{"compound": "amorphous InGaZnO4", "system": "Zn atom (bonded to 4 O at 1.89 to 2.07 Å), defect-free, quenched sample 4", "method": "LAK on r2SCAN geometries", "remark": "such values missed their lab check; a learned potential made the glass", "⁶⁷Zn quadrupole coupling C_Q (eQV_zz/h) [MHz]": -19.6}